DFT results

| Crystal | Symmetry | Case | Theory | Remark | γ_surf [J m⁻²] |
|---|---|---|---|---|---|
| rhombohedral CrIr2Pd | R-3m | (11-20) facet, film thickness 13.4 Å | rMS-RPBEl | doubtful: it includes the strain energy of another functional's geometry | 2.7 |
| rhombohedral strontium digermanide (SrGe2) | R-3m | (11-20) facet, film thickness 8.2 Å | DFT-HSE06 | doubtful: it includes the strain energy of another functional's geometry | 0.7 |
| monoclinic La2PdNiCu | P2_1/m | (010) facet, film thickness 6.2 Å | DFT-r2SCAN | - | 1.1 |
| orthorhombic La3Ir | Pnma | (100) facet, film thickness 7.3 Å | DFT-PBEsol | - | 1.0 |
| InScN2 | Pmc21 | (010) surface, 18.3 Å film | DFT-r2SCAN | - | 1.4 |
| trigonal CaZn2P2 | P-3m1 | (10-11) facet, film thickness 6.1 Å | vdW-DF2 | - | 0.9 |
| monoclinic Mg5In2Sn2 | C2/m | (001) facet, film thickness 6.2 Å | PET-MAD-S 1.6 (machine-learned potential) | - | 0.7 |
| orthorhombic Mg3Y2Co2 | Cmmm | (100) facet, film thickness 7.4 Å | HISS | doubtful: it includes the strain energy of another functional's geometry | 1.2 |
| rhombohedral niobium gallium carbide (Nb2GaC) | R-3m | (11-20) facet, film thickness 9.4 Å | DFT-r2SCAN | - | 2.4 |
| tetragonal V5MnRu4 | P4/mmm | (110) facet, film thickness 8.3 Å | HSE12s | doubtful: it includes the strain energy of another functional's geometry | 2.8 |
| trigonal NiAuSnBi | P3m1 | (11-20) facet, film thickness 6.3 Å | DFT-r2SCAN | - | 0.8 |
| VMo2 | Cmcm | (001) surface, 13.0 Å film | GAM | doubtful: it includes the strain energy of another functional's geometry | 3.3 |
| cubic SnCoGe | F-43m | (110) facet, film thickness 6.2 Å | DFT-PBEsol | - | 1.1 |
| CoAuCuSn3 | P-3m1 | (10-10) surface, 10.6 Å film | DFT (LDA) | doubtful: it includes the strain energy of another functional's geometry | 1.1 |
| half-Heusler HoAuPb | - | (110) facet, film thickness 4.8 Å | PBEsol+SOC | - | 1.0 |
| rhombohedral V2WMo2 | R-3m | (0001) facet, film thickness 13.3 Å | DFT-PBEsol | - | 3.4 |